We ran DFT-r2SCAN on Sn2SrPbO6 (P-6m2) (P = 1.5 GPa) and found that its volume is 14.9 Å³/atom.
We ran MACE-MPA-0 (machine-learned potential) on Ba2PbHfO6 (P4/mmm) (remark: without LO-TO splitting) and found that its top optical phonon is 681 cm-1.